Simulation summary

MACE-MPA-0 (machine-learned potential) gives trigonal BaSr2RuSb2O6 in No. 156 (remark: doubtful: the cell and its end members may not have kept one structure) an energy of mixing from Ba3RuSb2O6 and Sr3RuSb2O6 in the P-3m1 structure of 4.592 meV/atom.

r²SCAN gives trigonal Ba2SrRuSb2O6 in No. 164 (remark: doubtful: the cell and its end members may not have kept one structure) an energy of mixing from Ba3RuSb2O6 and Sr3RuSb2O6 in the P-3m1 structure of -4.648 meV/atom.